| Compound | Symmetry | System | Functional | Remark | Atomic volume [Å^3/atom] |
|---|---|---|---|---|---|
| MgSiN₂ (magnesium silicon nitride) | R3m | +3% biaxial strain in the (0001) plane | PET-OMat-S+D3(BJ) (machine-learned potential) | - | 11.3 |
| Li₂VSe₂ (lithium vanadium selenide) | Fmm2 | - | DFT (PBEsol) | - | 20.2 |
| Pb₄S₃Se | Pmmm | -2.4% biaxial strain in the (001) plane | r2SCAN meta-GGA | - | 26.6 |
| Sc5InN6 | C2/m | - | DFT (PBEsol) | - | 11.5 |
| PbZn₅S₆ (lead zinc sulfide) | P3m1 | - | MACE-MPA-0+D3(BJ) (machine-learned potential) | - | 21.3 |
| K₂TaNbO₆ (potassium tantalum niobium oxide) | Amm2 | +0.75% biaxial strain in the (001) plane | PET-MAD-S 1.6 (machine-learned potential) | - | 13.0 |
| intermetallic Fe₂PtNi | Pmm2 | - | PET-OMat-S (machine-learned potential) | - | 12.7 |
| Zr₂SnGeO₈ | Cmm2 | - | DFT (PBEsol) | - | 11.8 |
| intermetallic PdAu | R3̄m | +0.5% biaxial strain in the (0001) plane | EAM (force field) | - | 15.9 |
| HgZnSSe | P3m1 | - | Stillinger-Weber (force field) | - | 23.9 |
| Sn₃Si (tin silicide) | P3m1 | -2% biaxial strain in the (0001) plane | SCAN | doubtful: the cell isn't fully relaxed | 30.1 |
| cubic SrHfO3 | Pm-3m | - | CHGNet 0.3.0 (machine-learned potential) | - | 14.2 |
| In₂TeS | Fmmm | - | DFT (PBEsol) | - | 28.0 |
| Ru₄Ge₃Si | R3 | -1.5% biaxial strain in the (0001) plane | DFT (PBEsol) | - | 13.5 |
| W2ZrS6 | P3m1 | -1.5% biaxial strain in the (0001) plane | PBE+D3(BJ) | - | 18.0 |
| TaNb₃As₂Bi₂ | Cm | - | PET-OMat-S (machine-learned potential) | - | 20.6 |
| HfTiO₄ (hafnium titanate) | P4/mmm | - | DFT-LDA | - | 9.7 |
| SrSc2TiO6 | R3 | - | rigid-ion Morse (force field) | - | 12.5 |
| Bi₂TeSe | P3m1 | - | PBE+D3(BJ) | - | 31.1 |
| Ga3AlP3As | Cm | - | DFT (PBE) | - | 21.5 |
| intermetallic CoNi₂Cu₂ | R3̄m | -1.5% biaxial strain in the (0001) plane | PET-OMat-S (machine-learned potential) | - | 10.9 |
| wurtzite gallium antimonide | - | -3% biaxial strain in the (10-10) plane | DFT (PBEsol) | - | 27.4 |
| ScGe₂SbSe₅ | P3m1 | - | DFT-LDA | - | 22.7 |
| Y₂InN₃ (yttrium indium nitride) | P3̄m1 | - | r2SCAN meta-GGA | - | 13.9 |